compound & space group & system & functional & remark & result \\
\hline
Ti$_{2}$CN & No. 160 & fixed Hf$_{2}$CN cell & PBEsol & - & density of states within about 0.2 eV of the Fermi level 0.532 states/eV per atom; mean Fermi velocity 3.262 10⁵ m/s; Drude plasma energy (mean over directions) 3.626 eV; Drude plasma energy (in the basal plane) 3.614 eV; Drude plasma energy (along c) 3.648 eV; resistivity times mean free path, ρλ (mean over directions) 14.24 10⁻¹⁶ Ω m² \\
delta′-LiAl3 & Pm-3m & - & PBEsol & - & density of states within about 0.2 eV of the Fermi level 0.324 states/eV per atom; mean Fermi velocity 11.50 10⁵ m/s; Drude plasma energy (mean over directions) 8.681 eV; resistivity times mean free path, ρλ (mean over directions) 8.051 10⁻¹⁶ Ω m² \\
palladium ditelluride (PdTe$_{2}$) & No. 164 & - & PBEsol & - & density of states within about 0.2 eV of the Fermi level 0.479 states/eV per atom; mean Fermi velocity 6.689 10⁵ m/s; shear modulus (Hill average) 30.89 GPa; Young's modulus (Hill average) 80.69 GPa; elastic constant C11 128.8 GPa; elastic constant C12 54.17 GPa \\
Ti$_{2}$Li & No. 194 & - & r2SCAN & doubtful: it relaxed to a cell whose proportions differ from the given one's by over 8% & density of states within about 0.2 eV of the Fermi level 0.680 states/eV per atom; spin polarisation near the Fermi level -11.45 %; largest spin moment on one atom 1.075 μB \\